amorphous HfO2 with 6.7 OH per 100 Å² of surface, reaction O-H* + ZrCl4 → O-ZrCl3* + HCl at a full inhibitor layer of aniline (bound by aniline + OH* → C6H6N* + H2O; 4.2 per nm²), less one molecule per cell,, at a gas pressure of 10 Pa, in a 1.19 nm² simulation cell; transition-state theory on ωB97M-V//r2SCAN+rVV10 (remark: not checked against measurements; one patch of a glass that a learned potential made; with estimated vibrations); Arrhenius activation energy of the reaction from the adsorbed state (250 °C): 1.29 eV; log10 of the rate constant of the reaction from the adsorbed state in s⁻¹ (250 °C): 0.6; log10 of the reverse rate constant in s⁻¹ (250 °C): 11.4; log10 of the reaction probability per collision (250 °C): 0.0